Simulation summary

rhombohedral Eu2SBr2 (R-3m)
functional: r2SCAN+rVV10
local magnetic moment on Eu: 6.84 μB
local magnetic moment on S: -0.06 μB
local magnetic moment on Br: -0.03 μB

monoclinic ordered Cd0.5Zn0.5Te (Cm)
functional: r2SCAN+rVV10
elastic modulus c44: 22.4 GPa
elastic modulus c55: 19.2 GPa
elastic modulus c66: 13.8 GPa
elastic modulus c15: 2.2 GPa
elastic modulus c25: 5.3 GPa
elastic modulus c35: -7.7 GPa

ZrTiPt6 (P63/mmc)
functional: DFT-r2SCAN
heat of formation: -1.0 eV atom⁻¹

tetragonal Ca2CuAu4Si3 (P-4m2)
functional: DFT-r2SCAN
Cu 3d orbital occupancy per atom: 9.8
occupied Cu 3d band centre relative to E_F: -2.64 eV
Au 5d orbital occupancy per atom: 9.6
occupied Au 5d band centre relative to E_F: -5.62 eV
Si 3p orbital occupancy per atom: 3.4
occupied Si 3p band centre relative to E_F: -3.56 eV

orthorhombic La2Pd3Si (Pmm2)
functional: DFT-r2SCAN
N_5d(E_F) of La in states/(eV·La atom): 0.60
N_4f(E_F) of La in states/(eV·La atom): 0.086
N_4d(E_F) of Pd in states/(eV·Pd atom): 0.18
N_3p(E_F) of Si in states/(eV·Si atom): 0.74

tetragonal FePt3 (I4/mmm)
functional: DFT-r2SCAN
ω_p: 4.73 eV
r.m.s. Fermi speed: 4.04 ×10⁵ m/s
product of electrical resistivity ρ and carrier mean free path λ: 10.4 ×10⁻¹⁶ Ω m²
minimum unscreened plasma frequency: 4.45 eV
max. plasma freq.: 5.26 eV
electrical resistivity times electron mean free path (ρ·λ) for transport along the best axis: 8.38 ×10⁻¹⁶ Ω m²

monoclinic C13H9ClOS (P21)
functional: r2SCAN+rVV10
mean net atomic charge of C from Bader analysis: 0.03 e
mean net atomic charge of H from Bader analysis: 0.09 e
mean net atomic charge of O from Bader analysis: -1.20 e
mean net atomic charge of S from Bader analysis: 0.28 e
mean net atomic charge of Cl from Bader analysis: -0.25 e

orthorhombic Tl2CeF6 (Immm)
functional: DFT-r2SCAN
elastic modulus c44: 7.2 GPa
elastic modulus c55: 2.4 GPa
elastic modulus c66: 15.4 GPa

tetragonal Mg4Pt3Zn (I4/mmm)
functional: DFT-r2SCAN
ε″ (interband, 0.5 eV): 98
ε″ (interband, 0.75 eV): 88
ε″ (interband, 1 eV): 42
ε″ (interband, 1.25 eV): 24
ε″ (interband, 1.5 eV): 18
ε″ (interband, 2 eV): 12

BaSnS2 (Pmc21)
functional: r2SCAN+rVV10
hole effective mass along b: 0.37 m₀
hole mass parallel to the c-axis: 0.42 m₀
hole effective mass along the a axis: 0.59 m₀

monoclinic CuZn2SeO6 (C2/c)
functional: DFT-r2SCAN
elastic modulus c44: 67.0 GPa
elastic modulus c55: 41.0 GPa
elastic modulus c66: 24.5 GPa
elastic modulus c15: 2.5 GPa
elastic modulus c25: 20.5 GPa
elastic modulus c35: -13.7 GPa

monoclinic La6P2N (P21/c)
functional: r2SCAN+rVV10
heat of formation: -1.1 eV atom⁻¹

cubic HfNiRuGa (F-43m)
functional: DFT-r2SCAN
unsigned on-site spin magnetic moment (Ni, w/ SOC): 0.39 μB
unsigned on-site spin magnetic moment (Ru, w/ SOC): 0.22 μB
total spin moment M_spin with spin–orbit coupling (SOC): 0.62 μB per formula unit

rhombohedral ordered Hg0.8Zn0.2Te (R3m)
functional: r2SCAN+rVV10
Te 5p orbital occupancy per atom: 4.9
occupied Te 5p band centre relative to E_F: -2.59 eV

tetragonal SrRuAsF (P4/nmm)
functional: DFT-r2SCAN
Re ε_r at 633 nm wavelength: 15
imaginary part of the dielectric function at 633 nm: 13

monoclinic ScIBr2 (C2/m)
functional: r2SCAN+rVV10
E above hull: 5 meV atom⁻¹
cohesive energy: 3.93 eV atom⁻¹
ρ: 4.17 g/cm³
energy of formation including the spin-orbit interaction: -1.768 eV atom⁻¹